First-principles data

* the reaction CH3CH2NH2* → CH2CH2NH2* + H* on Co/Si-terminated CoSi2(110): rev-vdW-DF2 (remark: not checked against measurements) reaction energy at infinite separation of the adsorbed species -0.01 eV
* inward fluorine diffusion at NiSi2(111) (Si-terminated), adsorbed fluorine at 9.8 atoms per nm² (5 per cell), only the most loosely bound atom leaving the adlayer, from its most favorable surface site to its most favorable site at most 2.58 Å below the surface: BEEF-vdW on rescaled rev-vdW-DF2 geometries (remark: not checked against measurements; metastable, as a structure with another adatom moved lies lower; a lower minimum on the outer side makes the barrier from there higher; the saddle leads to a state with another adatom moved) overall energy barrier without zero-point correction 2.24 eV
* monoclinic ZrO2 [P21/c], Sr on Zr's site next to interstitial F, charge -3, atom: Sr with 7 O at 2.32 to 2.52 Å and 1 F at 2.49 Å, part of the defect: r²SCAN ΔSCF (remark: such values missed their lab check, which had only other elements) Sr 3d core-level binding energy shift relative to substitutional Sr on the Zr site in charge state -2 0.14 eV, initial-state contribution to the Sr 3d core-level shift relative to substitutional Sr on the Zr site in charge state -2 0.13 eV, Sr 3d XPS shift due to final-state effects (referenced to strontium substituting for zirconium in the -2 charge state) 0.01 eV
* H2O* on hfac-precovered Ir(211) (1.6 hfac/nm²), 1.82 nm² cell, hfac: hexafluoroacetylacetonate: optB88-vdW//rev-vdW-DF2 (remark: the same calculation in rev-vdW-DF2 missed its lab check on clean surfaces; the clean surface's cell may differ in width) coverage-induced change in adsorption energy from the clean surface (positive if weaker) -0.32 eV
* rutile TiO2, fluorine on the oxygen site, net magnetization 0 μB (q = +1), 1 μB (q = 0): hybrid DFT (HSE06) (remark: depends on the cell's size; from an extrapolated curve; such barriers missed their lab check, and real ones can be far lower) classical barrier to electron trapping by the defect in charge state +1, from configuration-coordinate curves 0.12 eV, activation barrier for capture of an electron at charge +1, Marcus model 0.12 eV
* Ga-terminated GaAs(001) capped with Al2O3, O atom (bonded to 1 Ga at 1.81 Å, 1 Al at 1.83 Å and 1 Mg at 1.94 Å; bonded to the added Mg; 0.3 Å into the amorphous Al2O3 from the interface) at a Ga dangling bond (backed by two As and one O) with Mg in place of the Ga (charge +2; 0.2 Å into the amorphous Al2O3 from the interface) in a stack: PBEsol ΔSCF on HSE06 geometries (remark: atoms' shifts narrowly missed their lab check; one small model of the interface; includes a wider rearrangement of the stack; atoms move off their sites; the defect has rebonded away from its first site) O 1s binding energy shift relative to the average inside the defect-free amorphous Al2O3 -0.78 eV, oxygen 1s chemical shift excluding final-state screening, referred to the average photoemission line inside the amorphous Al2O3 film without the defect 0.02 eV, final-state term in ΔE_B(O 1s), taking the interior mean of the defect-free amorphous Al2O3 as zero -0.80 eV
* (111) face of bare palladium, ordered monolayer of the amine C4H11N (R-NH2 → RNH2*, R = butyl), 4.36 molecules/nm², 2 per cell: optB88-vdW on rev-vdW-DF2 geometries (remark: this kind of calculation missed its lab check; r2SCAN+rVV10's magnetism here may be an artefact; such changes were mostly too negative; noisy by about 0.05 eV) Φ_coated − Φ_uncoated -2.91 eV
* ZB Al0.67Sc0.33N containing 4.17% zinc and 4.17% hafnium (cation basis), 0 GPa, Al28Sc16Hf2Zn2N48 quasirandom supercell, single configuration: DFT-LDA (remark: not checked against measurements) unit-cell edge length a 4.524 Å
* low-cristobalite SiO2(101) (single-silanol coverage: 4.9 nm⁻²), band of the Si-O stretch of OH bonded to Si (2 modes per cell) at the reacting site after the step O-HfCl3* + NH3 → O-HfCl2(NH2)* + HCl (earlier: HfCl4 binds at O-H and loses Cl as HCl), slab model with a cell area of 1.6 nm²: DFT (PBEsol) (remark: such values missed their lab check in r2SCAN+rVV10; another conformer than in r2SCAN+rVV10; the product may have lower forms) intensity-weighted mean harmonic frequency 962 cm-1
* clean (0001) surface of ruthenium, band of the scissor of CH2 bonded to N and Ru (mixed with the umbrella of CH3 bonded to N; one mode per cell) at the reacting site after the step NMe2* → MeN=CH2* + H* (earlier: NMe2 is adsorbed alone), slab model with a cell area of 1.0 nm²: r²SCAN+rVV10 (remark: the product may have lower forms) assigned motion's contribution to the vibrational band 72 %
* amorphous-phase GeS2, reaction S-S + HCl → S-Cl + H-S of one molecule with one S-S bond, at one 2.06 Å bond picked as typical, with the attacked S bonded to 1 S and 1 Ge, and the leaving S to 1 S and 1 Ge at an angle of 95° to the bond, at the transition state: r²SCAN+rVV10 (remark: a learned potential made the glass; other bonds change too; the highest of 2 saddles) imaginary-mode wavenumber with the rest of the host held rigid 899 cm-1, separation between the attacked S and the departing S 2.73 Å, distance of the molecule's chlorine atom from the attacked sulfur atom 2.11 Å, d(Cl_molecule–H_transferred) 3.17 Å, d(S_leaving–H_transferred) 1.84 Å
* amorphous indium-zinc oxide (2:1 In:Zn), O atom (neighbours Zn at 1.99 Å (which has 4 O), In at 2.09 Å (4 O), In at 2.18 Å (5 O), In at 2.30 Å (5 O); 2.65 Å from the defect) at an O vacancy holding one H (charge +1; as H on metal; the missing O was bonded to 4 In; nearest metals In at 1.9 Å, In at 2.4 Å, In at 2.4 Å, In at 2.8 Å and Zn at 3.5 Å): HSE06 on r²SCAN geometries (remark: such values missed their lab check; a learned potential made the glass) ¹⁷O quadrupolar coupling constant C_Q -2.22 MHz, electric field gradient asymmetry parameter 0.71
* Se-doped SiGe (F-43m, 6.25% of Si sites substituted, 1.5×10²¹ cm⁻³), ordered alloy, neutral dopants in a periodic supercell, undoped r2SCAN lattice parameters, -43m site symmetry, without SOC: TASK on r²SCAN geometries (remark: not checked against measurements; its carriers are neither clearly free nor bound) calculated mean energy of the in-gap dopant band (VBM = 0) 1.03 eV, calculated in-gap impurity band minimum (energy above the VBM) 0.52 eV, calculated upper edge of the dopant-induced band in the gap with respect to the valence-band maximum 1.23 eV, proportion of in-gap impurity band states occupied by electrons 99 %, Se character of the in-gap impurity band 13 %, in-gap IB weight on the NN atoms of Se 46 %
* Ge, vanadium in an interstitial position, q = +2, S = 3/2, near-Td symmetry, experimental lattice parameters: r²SCAN on HSE06 geometries net spin magnetization summed over all Ge sites 0.47 electrons, net spin magnetization summed over all V sites 2.54 electrons
* clean (100) surface of copper, Si atom (in C6H16NSi; bonded to 2 H and N, and to 4 Cu of the surface) of reacted SiH3(NiPr2) (split into C6H16NSi (on Cu) and H (on Cu)), adsorbate coverage of 0.99 per nm²: r²SCAN ΔSCF on r²SCAN+rVV10 geometries (remark: its lab check passed, but had no case like this; other products may be lower) Si 2p3/2 binding energy (referenced to the Fermi level, calibrated to one measured line) 100.14 eV
* gaseous SiHCl3, name: trichlorosilane (TCS): binary-encounter-Bethe (BEB) theory on G0W0 levels//ωB97X-D3(BJ) (remark: this method missed its lab check) maximum total electron-impact ionization cross section 13.0 Å²
* RP-phase Sr4Ti3O10 with 2 Zr_Ti per 2 f.u., lowest-energy arrangement among those sampled, no residual stress, space group P21/c, a ≤ b on the ideal RP lattice, single domain, 0 K, constant-strain conditions: r²SCAN+rVV10 with PBEsol's Born charges and ε∞ (remark: this method missed its lab check; the Ruddlesden-Popper cell can't hold tilts that may lower it; functionals disagree over twofold along one direction) lowest principal static dielectric constant 27.4, second-largest eigenvalue of the total (electronic + ionic) dielectric tensor 166, static dielectric constant ε_s (largest principal component) 223
* monoclinic HfO2 [P21/c], carbon-calcium pair (C_O–Ca_Hf), charge 0, spin 1, on the O site with 3 Hf at a mean 2.08 Å, about C1 symmetry, nucleus: O with 3 Hf at 2.13 to 2.19 Å and 1 Ca at 2.36 Å, 2.79 Å from the atom with the most spin: r²SCAN on HSE06 geometries (remark: in a test radical the isotropic part was over 25% off the all-electron value) isotropic ¹⁷O hyperfine constant A_iso -7.82 MHz, anisotropic ¹⁷O hyperfine coupling constant b (A∥ = a + 2b) -2.14 MHz
* the intermediate in the aqueous oxidation of the Si-Si bond of Si(OH)F-Si on an edge of a ten-atom cage cut from silicon and capped with H, as on a (100) face (a cluster model of silicon) by ClO⁻, 3 further explicit waters, etchant at 1 mol/L, multistep oxidation; at this point: adduct: ωB97M-V/SMD//B3LYP-D4 WBI of the Si–Si bond to the leaving group 0.83, net atomic charge of the silicon centre from intrinsic atomic orbitals 1.17 e, q_IAO(leaving Si) -0.03 e
* amorphous In-Ga oxide (In:Ga = 1:5), Ga atom (bonded to 4 O; 2.81 Å from the defect) at interstitial H (charge -1; as H on metal; nearest metals In at 1.8 Å, In at 2.0 Å, Ga at 2.8 Å, Ga at 2.8 Å and In at 3.2 Å): DFT (r2SCAN) (remark: not checked against measurements; a learned potential made the glass; usually not the lowest form at this charge; includes a lasting rearrangement of the glass; without the cell's charged background, about 0.2 eV higher per unit of positive charge; with the core hole its sign may differ) Ga 1s XPS binding energy shift (initial-state approximation) referenced to the mean of all Ga sites in the defect-free film 0.03 eV, initial-state Ga 1s core-level shift (CLS) from the same atom's binding energy in the pristine structure -0.02 eV
* a-HfO2-coated a-In3GaZn2O8, Hf atom (bonded to 7 O at 2.03 to 2.30 Å; bonded to the added O; 3.2 Å into the amorphous HfO2 from the interface) at interstitial O (charge -2; 2.7 Å into the amorphous HfO2 from the interface) in a stack: hybrid DFT (HSE06) (remark: one small model of the interface; includes a wider rearrangement of the stack; atoms move off their sites) ground-state intrinsic atomic orbital (IAO) charge on the hafnium atom 1.57 e
* TiSi2 [Fddd], K migration by the vacancy mechanism, on Si's site, paired with a vacancy of Si, axes a < b < c: optB86b-vdW on r²SCAN geometries (remark: not checked against measurements; activation energies built on it missed their lab check) activation energy for migration in the [1-10] direction 1.87 eV, upper-bound activation energy for migration in three dimensions 1.87 eV, energy of the highest solute–vacancy exchange transition state above the lowest-energy solute–vacancy pair 1.58 eV
* interstitially incorporated Cu close to where the SiO2 film meets the Si(001) substrate in model 2, 2.7 Å into the Si from interface 1, bonded to 1 O + 6 Si at charge +1, bonded to 1 O + 1 Si at charge -1: hybrid DFT (HSE06) (remark: one site in one model; a metastable level) E_t − E_v (+1/0), Si 1.11 eV, (+1/0) charge transition level below the CBM of Si 0.02 eV, (+1/0) charge transition level above the VBM of amorphous SiO2 4.87 eV, energy from the +1/0 transition level up to the amorphous SiO2 CBM 2.61 eV
* amorphous Ga-Zn oxide (Ga:Zn = 2:1), O atom (bonded to 3 Ga at 1.81 to 2.16 Å), defect-free, quenched sample 8: HSE06 on r²SCAN geometries (remark: such values missed their lab check; a learned potential made the glass) ¹⁷O quadrupolar coupling constant C_Q 5.01 MHz